Calculated properties

Q: What does r2SCAN give for Re_Ti in a-TiB2 (averaged over sites) (remark: not checked against measurements; a learned potential made the glass; some hops differ from the host atom's; sites were chosen for an easy hop of the host's atom)?
A: The Eb(solute–V_Ti), neighbouring pair, positive for attraction is -0.03 eV and the vacancy-assisted diffusion activation energy measured from the Ti self-diffusion value (difference of migration barriers, less the binding to the vacancy) is 0.65 eV.

Q: What does G0W0 from r2SCAN + r2SCAN relaxation energies give for interstitial Pd in Aurivillius-phase SrBi2Ta2O9 in Cmc21 (remark: a lower state may be missing; less sure for a partly filled d or f shell; a charge may not be stable; the host's gap is unsure; not converged with the cell's size; not checked against measurements)?
A: The (+4/+3) CTL above the VBM is 1.11 eV, the (+3/+2) CTL above the VBM is 1.14 eV, the (+2/+1) CTL above the VBM is 2.48 eV and the (+1/0) CTL above the VBM is 2.71 eV.

Q: What does r2SCAN on r2SCAN+rVV10 geometries give for the reaction Si-O + H2 → Si-H + H-O of one molecule with one Si-O bond in amorphous MgSiO3 (at one 1.68 Å bond picked as typical, with the attacked Si bonded to 4 O, and the leaving O to 2 Si and 1 Mg at angles of 90° and 154° to the bond) (remark: not checked against measurements; a learned potential made the glass; the search is unsure in glasses with a metal)?
A: The reactant complex energy with respect to the isolated molecule and the empty glass is 0.03 eV.

Task: estimate the r2SCAN result for an O atom (neighbours In at 2.07 Å (which has 6 O), In at 2.16 Å (6 O), In at 2.19 Å (5 O), In at 2.21 Å (5 O)) in amorphous indium gallium oxide with an atomic In:Ga ratio of 1:1 (pristine structure from quench run 7) (remark: not checked against measurements; a learned potential made the glass).
Answer: initial-state ΔBE(O 1s) vs. the O mean in the defect-free film 0.33 eV

Task: estimate the rev-vdW-DF2 result for the loss of one I atom from adsorbed CH3CH2I to the Ru(0001) surface, leaving C2H5* and I*, at a CH2CHCH2 precoverage of 2.9 per nm² (slab cell with a surface area of 1.02 nm²) (remark: this method missed its lab check on clean surfaces' barriers; the program warned about an electronic state; any barrier to entering the layer is left out).
Answer: transition-state level on the energy profile, with the gas-phase reactant as zero -0.93 eV

Q: What does optB88-vdW//rev-vdW-DF2 give for the reaction Cu(hfac)(vtms)* → Cu(CF3C(O)CC(CF3)O)(vtms)* + H* on Al-terminated θ-CuAl2(001) precovered with 21.9 Cu per nm² (1.83 nm² cell, hfac: hexafluoroacetylacetonate, vtms: vinyltrimethylsilane, SiC5H12) (remark: the same calculation in rev-vdW-DF2 missed its lab check on clean surfaces' barriers; the surface itself rearranges; counts from the reactant's rearranged layer; the top may be too high, as its layer is in a higher form than the reactant's; the layer is metastable)?
A: The transition-state level on the energy profile, with the gas-phase reactant as zero is -0.47 eV.

Q: What does HSE06 (partly with r2SCAN force constants) + T-matrix and Boltzmann transport give for the point defect Mo(C) in cubic diamond (carbon) (charge state +2, off-center Mo, free-carrier scattering neglected, defect concentration 1×10²⁰ cm⁻³) (remark: the same calculation in r2SCAN missed its lab check on dopants that give free carriers; from a small supercell, whose images affect the defect strongly)?
A: The lattice contribution to the thermal conductivity at 200 K is 742 W/m·K, the lattice contribution to the thermal conductivity at 400 K is 393 W/m·K and the lattice contribution to the thermal conductivity at 600 K is 356 W/m·K.

Task: estimate the HSE06 result for N,F-codoped polar orthorhombic Hf0.5Zr0.5O2 (Pca2_1) with N on 3.12% and F on 3.12% of the anion sites (fully relaxed, one Hf16Zr16O60N2F2 special quasirandom structure (SQS), single-domain, x_1 along the long axis and x_3 along P, with P referenced to fluorite) (remark: not checked against measurements).
Answer: elastic constant C11 370 GPa, elastic constant C22 412 GPa, elastic constant C33 413 GPa, elastic constant C23 135 GPa, elastic constant C13 105 GPa and elastic constant C12 140 GPa

Task: estimate the HSE06 result for the point defect Fe(Al) in 2H-aluminum nitride (charge 0, spin 5/2, about C3v symmetry, nucleus: Al with 4 N at 1.88 to 1.90 Å, 3.12 Å from the atom with the most spin, mean of 9 alike).
Answer: ²⁷Al quadrupolar coupling constant 1.76 MHz, ηQ 0.41, Voronoi spin population of the atom 0.010 electrons, s contribution to the site's PAW-sphere spin magnetisation 0.002 electrons, net p-electron spin within the atom's projector augmented-wave sphere 0.003 electrons and integrated d spin density inside the atomic PAW sphere 0.003 electrons

Task: estimate the r2SCAN+rVV10 result for a C atom (bonded to H, O and 2 C; one of 4 alike) of intact adsorbed Zr(OiPr)4 on (101)-oriented α-cristobalite SiO2 with a single-silanol surface concentration of 4.9 × 10¹⁴ cm⁻² (coverage 0.61 × 10¹⁴ cm⁻²) (remark: at best metastable, as a reacted form is lower).
Answer: bonded C–H distance 1.10 Å, bonded C–O distance 1.41 Å, C–C bond length 1.52 Å and height z (z = 0 at the top heavy atom of the adsorbate-free surface) 2.2 Å

Task: estimate the rev-vdW-DF2 result for an ordered monolayer of the alcohol C8H18O (R-OH → RO* + ½ H2, R = octyl) on bare Ir(111) (5.24 molecules per nm², 1 per cell) (remark: not checked against measurements; a thicker slab probably binds a little more strongly).
Answer: SAM formation energy per molecule vs the unfunctionalized surface and gas-phase precursor (negative if exothermic) -0.58 eV and area-normalised energy of reaction between the uncoated substrate and the vapour (negative when exothermic) -3.0 eV/nm²

Q: What does r2SCAN give for interstitial Br in HfN in Fm-3m (most stable site, Br takes a site of N and pushes that atom out, Br next to 4 N and 6 Hf, host N displaced off the lattice sites)?
A: The Bader charge on Br is -0.81 e and the Br Bader volume is 17.1 Å^3.